Simulation summary

crystal & case & functional & remark & result \\
\hline
*NH3 → *NH2 + *H on Mo(321) predosed with carbon to 9.0 atoms nm⁻² & 1.11 nm² cell & harmonic transition-state theory on optB88-vdW//rev-vdW-DF2 & the same calculation in rev-vdW-DF2 missed its lab check on clean surfaces' barriers; the surface itself rearranges; the search may have missed a lower arrangement of the layer; may include a further rebuilding of the surface & log10 of the forward rate constant in s⁻¹ (200 °C) 3.3; log10 of the forward rate constant in s⁻¹ (300 °C) 4.8; log10 of the forward rate constant in s⁻¹ (400 °C) 5.9 \\
*CHNH2 → *CNH2 + *H over Ru(10-11) & - & harmonic transition-state theory on optB88-vdW//rev-vdW-DF2 & the same calculation in rev-vdW-DF2 missed its lab check on barriers & log10 of the forward rate constant in s⁻¹ (200 °C) 9.5; log10 of the forward rate constant in s⁻¹ (300 °C) 10.2; log10 of the forward rate constant in s⁻¹ (400 °C) 10.7; log10 of the backward rate constant in s⁻¹ (300 °C, per site at unit coverages) 4.0 \\
*CCN → *C2 + *N over Rh(211) & - & harmonic transition-state theory on r²SCAN+rVV10//rev-vdW-DF2 & the same calculation in rev-vdW-DF2 missed its lab check on barriers; the slab's lower magnetic state isn't used & log10 of the forward rate constant in s⁻¹ (200 °C) -3.5; log10 of the forward rate constant in s⁻¹ (300 °C) -0.7; log10 of the forward rate constant in s⁻¹ (400 °C) 1.3; log10 of the backward rate constant in s⁻¹ (300 °C, per site at unit coverages) -6.7 \\
reaction Ru(dmbd)(CO)* → Ru(CO)* + dmbd* on Ru/Si-terminated CsCl-type RuSi(110) & dmbd: 2,3-dimethylbutadiene & harmonic transition-state theory on rev-vdW-DF2 & this method missed its lab check on barriers & log10 of the forward rate constant in s⁻¹ (200 °C) -5.8; log10 of the forward rate constant in s⁻¹ (300 °C) -2.2; log10 of the forward rate constant in s⁻¹ (400 °C) 0.3; log10 of the backward rate constant in s⁻¹ (300 °C, per site at unit coverages) 7.0 \\
SiClOCH(CH2N(CH3)2)(CH3)(ad) → dmap(ad) + SiCl(ad) on the Ni/Si termination of NiSi(111) & dmap: 1-dimethylamino-2-propoxide & harmonic transition-state theory on r²SCAN+rVV10//rev-vdW-DF2 & the same calculation in rev-vdW-DF2 missed its lab check on barriers; the saddle has no imaginary mode on a rigid slab; the barrier may be too low, as DFT didn't follow the whole path & log10 of the forward rate constant in s⁻¹ (200 °C) 10.3; log10 of the forward rate constant in s⁻¹ (300 °C) 10.7; log10 of the forward rate constant in s⁻¹ (400 °C) 11.0; log10 of the backward rate constant in s⁻¹ (300 °C, per site at unit coverages) 4.7 \\
H2O(a) → OH(a) + H(a) on CoSi2(110)-Co/Si & - & harmonic transition-state theory on rev-vdW-DF2 & this method missed its lab check on barriers & log10 of the forward rate constant in s⁻¹ (200 °C) 7.4; log10 of the forward rate constant in s⁻¹ (300 °C) 8.1; log10 of the forward rate constant in s⁻¹ (400 °C) 8.7; log10 of the backward rate constant in s⁻¹ (300 °C, per site at unit coverages) 1.8; log10 of the reaction probability per collision from the gas (300 °C) -2.7 \\
the reaction CH2C(CH2)NCCH2* → CH2C(CH2)N* + CH2C* on Al-terminated θ-CuAl2(001) & - & harmonic transition-state theory on RPBE//rev-vdW-DF2 & the surface itself rearranges & log10 of the forward rate constant in s⁻¹ (200 °C) 1.6; log10 of the forward rate constant in s⁻¹ (300 °C) 3.6; log10 of the forward rate constant in s⁻¹ (400 °C) 5.0; log10 of the backward rate constant in s⁻¹ (300 °C, per site at unit coverages) -2.5 \\
the reaction SiClI3* → SiI3* + Cl* on Si-terminated tetragonal MoSi2(112) & - & harmonic transition-state theory on r²SCAN+rVV10//rev-vdW-DF2 & the same calculation in rev-vdW-DF2 missed its lab check on barriers; an adsorbate has partly split; the barrier may be far too high, as the path may not begin at the reactant's lowest pose; DFT didn't follow the whole path; an earlier saddle may be higher & log10 of the forward rate constant in s⁻¹ (200 °C) 2.0; log10 of the forward rate constant in s⁻¹ (300 °C) 3.7; log10 of the forward rate constant in s⁻¹ (400 °C) 5.0 \\
Al(C2H5)3F(ads) → Al(C2H5)3(ads) + F(ads) on Al-terminated RuAl(100) & - & harmonic transition-state theory on optB88-vdW//rev-vdW-DF2 & the same calculation in rev-vdW-DF2 missed its lab check on barriers; only an estimate, as no saddle converged & log10 of the forward rate constant in s⁻¹ (200 °C) 3.7; log10 of the forward rate constant in s⁻¹ (300 °C) 4.8; log10 of the forward rate constant in s⁻¹ (400 °C) 5.7; log10 of the backward rate constant in s⁻¹ (300 °C, per site at unit coverages) 7.8 \\
the reaction Al(N(CH3)2)2Cl* → Al(N(CH3)2)Cl* + N(CH3)2* on Al/Rh-terminated RhAl(110) & - & harmonic transition-state theory on r²SCAN+rVV10//rev-vdW-DF2 & the same calculation in rev-vdW-DF2 missed its lab check on barriers & log10 of the forward rate constant in s⁻¹ (200 °C) 6.4; log10 of the forward rate constant in s⁻¹ (300 °C) 7.6; log10 of the forward rate constant in s⁻¹ (400 °C) 8.5; log10 of the backward rate constant in s⁻¹ (300 °C, per site at unit coverages) 7.3; log10 of the reaction probability per collision from the gas (300 °C) 0.0 \\
step c-[CH(O)CH2CH2CHCHCH2CH2CH](ad) → cod(ad) + O(ad) on the (111) facet of Ir & cod: 1,5-cyclooctadiene & harmonic transition-state theory on r²SCAN+rVV10//rev-vdW-DF2 & the same calculation in rev-vdW-DF2 missed its lab check on barriers & log10 of the forward rate constant in s⁻¹ (200 °C) 1.5; log10 of the forward rate constant in s⁻¹ (300 °C) 3.6; log10 of the forward rate constant in s⁻¹ (400 °C) 5.1; log10 of the backward rate constant in s⁻¹ (300 °C, per site at unit coverages) 1.2 \\
C2H4(ads) → CH2CH(ads) + H(ads) on Si-terminated NbSi2(10-12) & - & harmonic transition-state theory on optB88-vdW//rev-vdW-DF2 & the same calculation in rev-vdW-DF2 missed its lab check on barriers & log10 of the forward rate constant in s⁻¹ (200 °C) 5.1; log10 of the forward rate constant in s⁻¹ (300 °C) 6.6; log10 of the forward rate constant in s⁻¹ (400 °C) 7.6; log10 of the backward rate constant in s⁻¹ (300 °C, per site at unit coverages) 4.5; log10 of the reaction probability per collision from the gas (300 °C) -1.4 \\
the reaction SiCl2CH3* → CH3* + SiCl2* on Si-terminated tetragonal WSi2(112) & - & harmonic transition-state theory on optB88-vdW//rev-vdW-DF2 & the same calculation in rev-vdW-DF2 missed its lab check on barriers; only an estimate, as no saddle converged & log10 of the forward rate constant in s⁻¹ (200 °C) 0.3; log10 of the forward rate constant in s⁻¹ (300 °C) 2.3; log10 of the forward rate constant in s⁻¹ (400 °C) 3.8; log10 of the backward rate constant in s⁻¹ (300 °C, per site at unit coverages) 1.1 \\
*CF2 → *CF + *F over Cu(111) & - & harmonic transition-state theory on RPBE//rev-vdW-DF2 & - & log10 of the forward rate constant in s⁻¹ (200 °C) 4.9; log10 of the forward rate constant in s⁻¹ (300 °C) 6.4; log10 of the forward rate constant in s⁻¹ (400 °C) 7.4; log10 of the backward rate constant in s⁻¹ (300 °C, per site at unit coverages) 5.0 \\
the reaction CH2CC* → CHCC* + H* on Si-terminated C49-TiSi2(021) (axes a < c < b) & - & harmonic transition-state theory on rev-vdW-DF2 & this method missed its lab check on barriers & log10 of the forward rate constant in s⁻¹ (200 °C) 4.6; log10 of the forward rate constant in s⁻¹ (300 °C) 6.0; log10 of the forward rate constant in s⁻¹ (400 °C) 7.0; log10 of the backward rate constant in s⁻¹ (300 °C, per site at unit coverages) 3.7 \\
conversion of adsorbed Co(acac)2 and adsorbed O to adsorbed Co(CH3C(O)CHC(CH2)O)(acac) and adsorbed OH on Co(0001) & acac: acetylacetonate & harmonic transition-state theory on RPBE//rev-vdW-DF2 & the barrier may be too low, as DFT didn't follow the whole path & log10 of the forward rate constant in s⁻¹ (200 °C, per site at unit coverages) 3.7; log10 of the forward rate constant in s⁻¹ (300 °C, per site at unit coverages) 5.2; log10 of the forward rate constant in s⁻¹ (400 °C, per site at unit coverages) 6.3; log10 of the backward rate constant in s⁻¹ (300 °C, per site at unit coverages) 6.2 \\
reaction Ti(cyclo[CCHCHCHCH])(CH3)2(Cp)* → Ti(CH3)2(Cp)* + cyclo[CCHCHCHCH]* on N/Ti-terminated TiN(100) & - & harmonic transition-state theory on RPBE//rev-vdW-DF2 & only an estimate, as no saddle converged & log10 of the forward rate constant in s⁻¹ (200 °C) 11.1; log10 of the forward rate constant in s⁻¹ (300 °C) 11.6; log10 of the forward rate constant in s⁻¹ (400 °C) 11.9 \\
SiH2I2(ads) → SiHI2(ads) + H(ads) on Si-terminated NiSi2(111) & - & harmonic transition-state theory on rev-vdW-DF2 & this method missed its lab check on barriers & log10 of the forward rate constant in s⁻¹ (200 °C) 7.0; log10 of the forward rate constant in s⁻¹ (300 °C) 8.0; log10 of the forward rate constant in s⁻¹ (400 °C) 8.8; log10 of the backward rate constant in s⁻¹ (300 °C, per site at unit coverages) 0.5; log10 of the reaction probability per collision from the gas (300 °C) -4.4 \\
elementary step AlBr* → Al* + Br* on the Al-terminated (110) surface of Al3Ti & - & harmonic transition-state theory on RPBE//rev-vdW-DF2 & - & log10 of the forward rate constant in s⁻¹ (200 °C) 5.5; log10 of the forward rate constant in s⁻¹ (300 °C) 6.7; log10 of the forward rate constant in s⁻¹ (400 °C) 7.6; log10 of the backward rate constant in s⁻¹ (300 °C, per site at unit coverages) 9.0; log10 of the reaction probability per collision from the gas (300 °C) 0.0 \\
AlI* and N(CH3)2* formation from Al(N(CH3)2)I* on the Al3Sc(111) surface terminated by aluminum and scandium & - & harmonic transition-state theory on rev-vdW-DF2 & this method missed its lab check on barriers & log10 of the forward rate constant in s⁻¹ (200 °C) 6.2; log10 of the forward rate constant in s⁻¹ (300 °C) 7.5; log10 of the forward rate constant in s⁻¹ (400 °C) 8.4; log10 of the backward rate constant in s⁻¹ (300 °C, per site at unit coverages) 10.5 \\
the reaction CH2* + O* → CH* + OH* on Ni(111) & - & harmonic transition-state theory on rev-vdW-DF2 & this method missed its lab check on barriers & log10 of the forward rate constant in s⁻¹ (200 °C, per site at unit coverages) 1.6; log10 of the forward rate constant in s⁻¹ (300 °C, per site at unit coverages) 3.7; log10 of the forward rate constant in s⁻¹ (400 °C, per site at unit coverages) 5.1; log10 of the backward rate constant in s⁻¹ (300 °C, per site at unit coverages) 2.5 \\
the reaction Ta(C2H4)Cl4* → TaCl4* + C2H4* on Al-terminated Al3Ta(110) & - & harmonic transition-state theory on RPBE//rev-vdW-DF2 & - & log10 of the forward rate constant in s⁻¹ (200 °C) 7.4; log10 of the forward rate constant in s⁻¹ (300 °C) 8.5; log10 of the forward rate constant in s⁻¹ (400 °C) 9.3 \\
splitting of chemisorbed Pt(CH2) into a platinum adatom and adsorbed CH2 on Pt(111) & - & harmonic transition-state theory on optB88-vdW//rev-vdW-DF2 & the same calculation in rev-vdW-DF2 missed its lab check on barriers & log10 of the forward rate constant in s⁻¹ (200 °C) 4.8; log10 of the forward rate constant in s⁻¹ (300 °C) 6.2; log10 of the forward rate constant in s⁻¹ (400 °C) 7.2; log10 of the backward rate constant in s⁻¹ (300 °C, per site at unit coverages) 9.0 \\
MoOBr(ads) → MoBr(ads) + O(ads) on Si-terminated Mo3Si(110) & - & harmonic transition-state theory on optB88-vdW//rev-vdW-DF2 & the same calculation in rev-vdW-DF2 missed its lab check on barriers & log10 of the forward rate constant in s⁻¹ (200 °C) 4.1; log10 of the forward rate constant in s⁻¹ (300 °C) 5.7; log10 of the forward rate constant in s⁻¹ (400 °C) 6.8; log10 of the backward rate constant in s⁻¹ (300 °C, per site at unit coverages) 8.3 \\
surface reaction AlH(CH3)2Br* → Al(CH3)2Br* + H* on the Al-terminated γ-TiAl(110) surface & - & harmonic transition-state theory on optB88-vdW//rev-vdW-DF2 & the same calculation in rev-vdW-DF2 missed its lab check on barriers; a bond is so stretched that an adsorbate may be little more than its pieces; the saddle has no imaginary mode on a rigid slab & log10 of the forward rate constant in s⁻¹ (200 °C) 12.2; log10 of the forward rate constant in s⁻¹ (300 °C) 12.2; log10 of the forward rate constant in s⁻¹ (400 °C) 12.2 \\
surface reaction SiClCH₃* → SiCH₃* + Cl* on the Ni-terminated δ-Ni₂Si(100) surface (axes b < a < c) & - & harmonic transition-state theory on RPBE//rev-vdW-DF2 & - & log10 of the forward rate constant in s⁻¹ (200 °C) 12.0; log10 of the forward rate constant in s⁻¹ (300 °C) 12.1; log10 of the forward rate constant in s⁻¹ (400 °C) 12.2; log10 of the backward rate constant in s⁻¹ (300 °C, per site at unit coverages) 10.2 \\